{"compound": "monoclinic Pb2RuBiO6", "space_group": "P2_1/c", "method": "r2SCAN", "remark": "not the ground state", "formation energy [eV/atom]": -1.17}
{"compound": "tetragonal HfAlC2(1 1 0) slab", "space_group": "P4/mmm", "system": "6.8 Å slab", "method": "PBEsol", "work function [eV]": 4.41}
{"compound": "rhombohedral Ta2BSe2", "space_group": "R-3m", "system": "2D slab, layer count 2", "method": "HISS", "remark": "doubtful", "work function [eV]": 5.47}
{"compound": "Pd5SnTe2", "system": "neutral palladium vacancy (10-fold site) in a sheet, calculated in a cell of 32 atoms", "method": "PBEsol", "remark": "doubtful", "work function [eV]": 4.48}
{"compound": "Ba2ZnSi2O7", "space_group": "C2/c", "system": "S substituting for O (site 4 of 4), 1 in 14", "method": "r2SCAN", "substitution energy [eV]": 3.23}
{"compound": "cubic K2TiRuO6", "space_group": "Fm-3m", "system": "neutral oxygen vacancy, calculated in a cell of 40 atoms", "method": "PBEsol", "density of states within about 0.4 eV of the Fermi level [states/eV per atom]": 0.447}
{"compound": "orthorhombic calcium metasilicate", "space_group": "Cmcm", "method": "PBEsol", "elastic Debye temperature [K]": 917.8, "experimental value": "CaSiO3 (wollastonite, P-1): Debye temperature 594 K (from elastic constants)"}
{"compound": "monoclinic ordered InAs0.4Sb0.6(0 1 0) slab", "space_group": "Cm", "system": "9.0 Å slab", "method": "LDA", "theoretical smallest direct gap [eV]": 0.712, "experimental value": "bulk InAs0.4Sb0.6 (alloy, F-43m): optical gap 0.1 eV (298 K, approximate composition of gap minimum; may be raised by Moss-Burstein shift, optical absorption)"}
{"compound": "tetragonal ScNbPd14", "space_group": "P4/mmm", "system": "neutral palladium vacancy (site 4 of 5), relative to the pure elements, supercell of 32 atoms", "method": "OFR2", "remark": "doubtful: it includes the strain energy of another functional's geometry", "formation energy [eV]": 1.67}
{"compound": "Zn5SSe2Te2", "space_group": "Cm", "system": "(010) surface, 6.1 Å film", "method": "HISS", "ionization potential [eV]": 6.34}
{"compound": "tetragonal ordered Zr2Ga0.5Al0.5", "space_group": "P4/mcc", "system": "neutral aluminum vacancy, calculated in a cell of 24 atoms", "method": "r2SCAN", "mean outward shift of the defect site's first shell of neighbours [Å]": 0.000, "largest shift of a host atom [Å]": 0.054}
{"compound": "rhombohedral Eu2PBr(10-10) slab", "space_group": "R-3m", "system": "7.3 Å slab", "method": "r2SCAN", "work function [eV]": 2.70}
{"compound": "rhombohedral HgSnBi2", "space_group": "R-3m", "method": "OFR2", "density of states within about 0.2 eV of the Fermi level [states/eV per atom]": 0.576, "mean Fermi velocity [10⁵ m/s]": 9.922}
{"compound": "trigonal LaPt4Ni", "space_group": "P-31m", "system": "neutral platinum vacancy (8-fold site), relative to the pure elements, supercell of 36 atoms", "method": "SevenNet-0 (machine-learned potential)", "formation energy [eV]": 1.54}
{"compound": "orthorhombic Ti2Ga", "space_group": "Cmcm", "system": "zirconium incorporated on the titanium sublattice (next to 4 Ga and 8 Ti), 1 in every 24 substituted", "method": "HSE06", "substitution energy [eV]": 0.62}
{"compound": "Ti3Co2Cu", "system": "film with its surfaces parallel to the (110) planes, ca. 8 Å thick, outermost cobalt exchanged for iridium", "method": "HSE06", "magnetic moment [μB/atom]": 0.14}
{"compound": "monoclinic La2Ag2O5", "space_group": "C2/m", "method": "SevenNet-0 (machine-learned potential)", "lowest optical phonon at the zone centre (negative if imaginary) [cm⁻¹]": 61.82}
{"compound": "tetragonal Ag2MnGeTe4", "space_group": "I-42m", "method": "SOGGA", "density of states within about 0.4 eV of the Fermi level [states/eV per atom]": 0.335, "spin polarisation near the Fermi level [%]": 13.28, "largest spin moment on one atom [μB]": 3.879}
{"compound": "monoclinic Ta5Ru", "space_group": "C2/m", "method": "optB86b-vdW", "remark": "doubtful: it includes the strain energy of another functional's geometry", "formation energy [eV/atom]": -0.20}
{"compound": "monoclinic iridium(III) iodide", "space_group": "C2/m", "method": "rev-vdW-DF2", "formation energy [eV/atom]": -0.39}
{"compound": "tetragonal BaGa3Al4", "space_group": "P4/mmm", "system": "lanthanum incorporated on the barium sublattice, 1 in every 4 substituted", "method": "LDA", "density of states within about 0.4 eV of the Fermi level [states/eV per atom]": 0.308}
{"compound": "rhombohedral GaSF", "space_group": "R3m", "method": "r2SCAN+D3(BJ)", "lattice constant a [Å]": 3.630, "lattice constant c [Å]": 15.00, "density [g/cm³]": 3.516, "mean distance to the nearest neighbour [Å]": 1.934, "mean spacing of the layers [Å]": 4.999}
{"compound": "monoclinic Nb5AlSn2", "space_group": "C2/c", "system": "tantalum incorporated on the niobium sublattice (15-fold site), 1 in every 20 substituted", "method": "v2-sregTM", "remark": "doubtful: the cells may differ in a second way, such as a distortion that only some of them made, so their differences needn't come from the stated change", "density of states within about 0.4 eV of the Fermi level [states/eV per atom]": 0.611}
{"compound": "monoclinic Mg8Ni5PdCu2", "space_group": "P2/m", "method": "r2SCAN", "density [g/cm³]": 5.222, "mean distance to the nearest neighbour [Å]": 2.630, "lattice constant a [Å]": 7.514, "lattice constant b [Å]": 4.318, "lattice constant c [Å]": 7.517, "β of the conventional cell [°]": 109.8}
{"compound": "trigonal Nb2CSTe", "space_group": "P3m1", "method": "rVV10", "bulk modulus [GPa]": 72}
{"compound": "SrCuInS3", "space_group": "P21/m", "system": "(001) surface, 8.1 Å film", "method": "HISS", "remark": "doubtful: it includes the strain energy of another functional's geometry", "surface energy [J/m2]": 0.44}
{"compound": "tetragonal SrCd2Ge2(1 0 0) slab", "space_group": "I4/mmm", "system": "6.7 Å slab", "method": "HSE06", "theoretical band gap [eV]": 0.00}
{"compound": "MgNi5", "space_group": "Cmmm", "method": "r2SCAN+rVV10", "volume [Å³/atom]": 11.2}
{"compound": "triclinic ZrSe2Br2", "space_group": "P-1", "system": "2D slab, 1L", "method": "LDA", "theoretical smallest direct gap [eV]": 1.389}
{"compound": "tetragonal Mg2PbSiP4", "space_group": "I-4", "method": "HSE06", "elastic Debye temperature [K]": 344.3}
{"compound": "TiNiAl5", "space_group": "P4/mmm", "method": "r2SCAN", "volume [Å³/atom]": 15.2}
{"compound": "tetragonal CaMg2Cu4(1 0 0) slab", "space_group": "I4/mmm", "system": "13.1 Å slab", "method": "PBEsol", "theoretical band gap [eV]": 0.00}